DFT results

Q: What does HSE06 ΔSCF on r2SCAN+rVV10 geometries give for a Hf atom (in C4H12HfN2; bonded to 2 N, and to 4 O of the surface) of the adsorbed product of the step O-H* + O-Hf(NMe2)3* → (O)2Hf(NMe2)2* + HNMe2 (earlier: Hf(NMe2)4 binds at O-H and loses NMe2 as HNMe2) on amorphous HfO2 with 6.7 OH groups/nm² (adsorbate coverage of 0.84 per nm²) (remark: its lab check passed, but had no case like this; one small patch, and a learned potential made the glass; the product may have lower forms; less sure for a transition metal in a compound)?
A: The core-level Hf 4f7/2 binding-energy shift (relative to the substrate's own line) is -0.27 eV.